Simulation summary

Calculations on a bilayer of α-In2Se3-type Ga2Se3 (fourfold side down) in AbBcA CbBaC stacking (site order: bottom to top, uppercase = anion) with DFT (LDA) (remark: not checked against measurements; rough, as the gap is nearly or fully closed) yield an energy relative to AbBcA BaAcB stacking of 1.33 meV per unit cell, an interlayer spacing between the facing atomic planes of 3.045 Å, an electrostatic potential step (vacuum above minus below) of -2156.8 mV, an interlayer shear mode of rigid layers of 13.2 cm-1 and an interlayer breathing mode of rigid layers of 22.7 cm-1.